We ran r²SCAN on the (103) surface of molybdenum disilicide (MoSi₂) (I4/mmm) (C11b structure, 16.2 Å thick slab, relaxed (1×1) surface cell, cleaved at an interlayer spacing of 2.00 Å, mixed Mo–Si termination on both surfaces, Si atom 0.09 Å below the topmost atom) (remark: r2SCAN probably overstates the clean faces' magnetism) and found that its outward relaxation relative to the bulk-terminated position is -0.08 Å, its lateral displacement relative to the bulk-terminated position is 0.09 Å, its Bader charge is -0.06 e and its shortest Si-Mo interatomic distance is 2.525 Å. We ran B2GP-PLYP-D3(BJ)//ωB97X-D3(BJ) on the gas-phase dissociative electron attachment e⁻ + MoCl4(PMe3)2 → MoCl3(PMe3)2 + Cl⁻ (remark: not checked against measurements) and found that its 0 K thermochemical threshold energy is -0.19 eV. We ran r²SCAN+rVV10//rev-vdW-DF2 on the reaction SiCl4* → SiCl3* + Cl* on Ni/Si-terminated NiSi(010) (axes b < a < c) (remark: not checked against measurements) and found that its Δ_rE for separately adsorbed species is -1.45 eV. We ran r²SCAN on the (Nᵢ + Cᵢ) complex in silicon (Si) (global-minimum configuration found for each charge state) and found that its charge-state transition level (-/0) referenced to the VBM is 0.59 eV, its pressure coefficient of the energy separation from the VBM up to the (0/-1) level is -9 meV/GPa and its pressure derivative of the (0/-1) level depth below the conduction-band minimum is -9 meV/GPa. When the reaction Ru(EtCp)(dmpd)* → Ru(cyclo[C(CHCH3)CHCHCHCH])(dmpd)* + H* on Ru(0001) precovered with 7.5 NH per nm² (1.59 nm² cell, dmpd: 2,4-dimethylpentadienyl) is calculated with optB88-vdW//rev-vdW-DF2 (remark: the same calculation in rev-vdW-DF2 missed its lab check on clean surfaces' barriers; it binds differently on the clean surface), the coverage-induced shift of the transition-state energy from its clean-surface value, both relative to the gas phase is 0.97 eV. We ran ωB97M-V/SMD//B3LYP-D4 on the third intermediate in the aqueous cleavage of the Zr-O bond of Zr(OH)3-OSi(OH)3 (a cluster model of a silicate of Zr) by H2O2 (keeping its O-O bond) (3 further explicit waters, etchant at 1 mol/L, a path on which the metal first binds the new group; at this point: with the bond whole and a new group other than water on the metal) and found that its Zr–O(leaving group) Wiberg bond index is 0.19, its partial charge on the central Zr from IAO population analysis is 1.71 e and its net atomic charge of the leaving O from IAO population analysis is -0.88 e. When gaseous thiophene is calculated with ωB97M-V//ωB97X-D3(BJ), the ionisation energy (vertical) is 8.97 eV and the adiabatic ionization energy is 8.72 eV. When a vacuum-separated HfO₂ (010) slab containing 6 cation planes and constructed from the non-centrosymmetric orthorhombic structure (space group Pca2_1) (P ∥ c, 1 × (O → 2 Cl) per face, 26 Å² cell) is calculated with r²SCAN+rVV10 (remark: not checked against measurements), the mean cation–Cl bond length for 2-coordinate Cl at the surface is 2.60 Å, the average net atomic charge (Bader) of surface chlorine with 2 cation neighbors is -0.64 e, the mean cation–O bond length for 2-coordinate O at the surface is 1.91 Å, the average net atomic charge (Bader) of surface oxygen with 2 cation neighbors is -1.15 e, the mean cation–O bond length for 4-coordinate O at the surface is 2.17 Å and the average net atomic charge (Bader) of surface oxygen with 4 cation neighbors is -1.35 e.